First-principles data

Compound & System & Functional & Remark & Result \\
\hline
hydrogen-terminated silicon (111) with one hydrogen atom on every surface atom & band of the rock of CH3 bonded to Si (the highest in wavenumber of 3 such; 3 modes per cell) at the reacting site after the step Si-H* + SiMe3(NMe2) → Si-SiMe3* + HNMe2, supercell cross-section 1.2 nm² & rev-vdW-DF2 & the product may have lower forms & harmonic band position averaged over modes with intensities as weights 834 cm^-1 \\
low-cristobalite SiO2(101) (single-silanol coverage: 4.9 nm⁻²) & band of the bend of OH bonded to Hf and Si (one mode per cell) at the reacting site before the step O-HfCl3* + N2H4 → O-HfCl2(NHNH2)* + HCl (earlier: HfCl4 binds at O-H and loses Cl as HCl), supercell cross-section 1.6 nm² & rev-vdW-DF2 & such values missed their lab check in r2SCAN+rVV10 & harm. freq. 1124 cm^-1 \\
β-Si3N4(0001) functionalized with NH2 at 6.0/nm² and NH at 6.0/nm² & band of the bend of NH bonded to two Si (the higher in wavenumber of 2 such; one mode per cell) at the reacting site before the step N-H* + SiMe2(NMe2)2 → N-SiMe(NMe2)2* + CH4, supercell cross-section 1.5 nm² & rev-vdW-DF2 & such values missed their lab check in r2SCAN+rVV10 & harm. freq. 1188 cm^-1 \\